DFT results

Pd-Au-Sn compound PdAuSn8 (space group C222, orthorhombic), under biaxial strain of -1% in the (001) plane
functional: PBEsol
longest distance from Pd to its first shell of neighbours: 2.785 Å
strain normal to the (001) plane: 0.739 %